First-principles data

| Formula | Symmetry | Theory | Re(ε) at 633 nm | Imaginary part of the dielectric function at 633 nm |
|---|---|---|---|---|
| monoclinic Sr4Pd2In3 | C2/m, monoclinic | DFT-r2SCAN | -9.5 | 11 |
| orthorhombic Mg2Ni3Ge2 | Pmma, orthorhombic | DFT-r2SCAN | -5.8 | 18 |